DFT results

GGA-PBEsol predicts that the (001) surface of LaZrCu [Cmcm] (12.3 Å film) has a WF of 3.5 eV. HSE06+D3 gives a nanosheet of Hf$_3$S$_2$Se$_3$Te [Cm] (thickness of 2 layers) a valence band maximum below the vacuum level of 5.5 eV. LDA gives MgScGa [F$\bar{4}$3m] (remark: doubtful: it includes the strain energy of another functional's geometry) a formation energy from the elements of -0.3 eV per atom. PBEsol+DMFT gives TiNi$_4$P$_2$ [P4$_2$/mnm] a largest screened d-shell local moment in the paramagnetic phase of 0.229 μB, a maximum instantaneous local moment of a d shell of 1.634 μB and a quasi-particle mass in units of the bare band mass of 1.316. SevenNet-0 (machine-learned potential) gives the (11$\bar{2}$0) facet of Au$_3$Sb$_2$ [R$\bar{3}$m] (4.0 Å thick) an E$_{surf}$ of 0.5 J m⁻². r²SCAN predicts that Rh$_2$AgZn$_3$ [P4/mmm] has a lattice parameter a of 3.062 Å, a cell parameter along the c axis of 8.959 Å, a calculated density of 10.08 g cm⁻³, an average nearest-neighbor distance of 2.587 Å and a separation of the closest pair of atoms of 2.542 Å. r²SCAN gives a film, in (001) orientation, of Au$_2$Cu (~11 Å thick, outermost Au replaced by Zn) a WF of 3.7 eV. LDA gives a nanosheet of SnSSe [C2/c] (thickness 1 layer) a conduction band minimum below the vacuum level of 5.4 eV. r²SCAN gives the (10-10) surface of Mg3La3Pt2Pd [P-62m] (13.2 Å film) an average nearest-neighbor distance of 2.848 Å, a slab thickness d between the centres of the outermost atoms of 12.05 Å and a separation of the closest pair of atoms of 2.690 Å. r²SCAN gives tavorite LiCoSO$_4$F a maximum atom-resolved spin moment of 2.669 μB. TM gives a Mo dopant on a Nb site (Mo$_\text{Nb}$) in NbS (niobium(II) sulfide) [P$\bar{3}$m1] (1 out of 18) an average DOS within approximately ±0.4 eV of the Fermi level of 0.637 states/eV per atom. HSE06 gives the (0 1 0) facet of Mg$_2$B [C2/m] (9.4 Å thick) (remark: doubtful: it includes the strain energy of another functional's geometry) an E$_{surf}$ of 1.2 J m⁻². DSH predicts that a neutral Te vacancy (V$_\text{Te}$) (site 5 of 6) in SnGe$_6$STe$_6$ [Cm] (supercell of 42 atoms) (remark: doubtful) has a net spin magnetisation per cell of 0.500 μB and a maximum atom-resolved spin moment of 0.028 μB. vdW-DF-cx predicts that a neutral Sr vacancy (V$_\text{Sr}$) in SrAuZn$_2$Sn [I4mm] (25-site supercell, all Δμ = 0 relative to the elemental phases) (remark: doubtful: it includes the strain energy of another functional's geometry) has an E$_f$ of 3.6 eV. GGA-PBEsol gives a neutral Fe vacancy (V$_\text{Fe}$) in Ta$_5$Mo$_4$Fe [P4/mmm] (40-site supercell, all Δμ = 0 relative to the elemental phases) an E$_f$ of 2.4 eV. r2SCAN+D3(BJ)-ATM predicts that Mg2Zn3S2O3 [P1] has a m$_h$* (harmonic average over directions) of 0.804 mₑ and a mixing energy relative to Mg$_2$Zn$_3$O$_5$ and Mg$_2$Zn$_3$S$_5$ in the C2 structure of 59.23 meV atom⁻¹.